DFT results

* Ge on Si's site near the interface of SiO2 on Si0.75Ge0.25(001) strained to Si, a-SiO2 side, 1.2 Å from interface 1, site with 4 O nearest neighbors: r2SCAN (remark: one site in one model; shallow levels aren't counted) stable charge state q for EF anywhere in the Si0.75Ge0.25 band gap 0.00 e